Calculated properties

1. 1T-NbSe2 (P-3m1), +1.5% uniaxial strain along [1-100]: optPBE-vdW N(E) within ~0.2 eV of E_F 0.659 states/eV per atom, Fermi-surface average of v_F 4.095 10⁵ m/s, strain energy E_s 1.454 meV per atom, uniaxial stress σ (positive in tension) 1.437 GPa
2. AuCu2Zn (P4/mmm): HSE06 N(E) within ~0.2 eV of E_F 0.275 states/eV per atom, Fermi-surface average of v_F 10.67 10⁵ m/s
3. TiPt6Pd (P4/mmm), -2% (001) biaxial strain: LDA N(E) within ~0.2 eV of E_F 0.909 states/eV per atom
4. Nb2RuAg (P4/mmm), on the lattice of Nb2RuNi: r²SCAN N(E) within ~0.2 eV of E_F 0.723 states/eV per atom, Fermi-surface average of v_F 5.406 10⁵ m/s